Computed values

As measured, SnO2 (P42/mnm) has an ionisation energy of 7.9 eV. Calculations on the (110) surface plane of scrutinyite-type SnO$_2$ (t$_{film}$ = 3.7 Å) with r²SCAN yield a VBM depth below vacuum of 8.00 eV.